According to transition-state theory on HSE06-D3(BJ)//r2SCAN+rVV10, the reaction Si-H* + Hf(NEtMe)4 → Si-Hf(NEtMe)3* + HNEtMe (ligand exchange on a hydrogen-ended surface) on Si(100)-(2×1), with one H on each dimer atom (1.18 nm² cell) (remark: not checked against measurements; a lower path may exist; crowded by its periodic images; the products lie above the transition state) has a log10 of the rate constant of crossing the barrier in s⁻¹ (from the adsorbed state, 100 °C) of 5.5, a log10 of the rate constant of crossing the barrier in s⁻¹ (from the adsorbed state, 200 °C) of 7.0, a log10 of the rate constant of crossing the barrier in s⁻¹ (from the adsorbed state, 300 °C) of 8.0 and a log10 of the rate constant of crossing the barrier in s⁻¹ (from the adsorbed state, 400 °C) of 8.8.